[DFT (r2SCAN)] FePt4 (I4/m): net spin moment = 0.96 μB per atom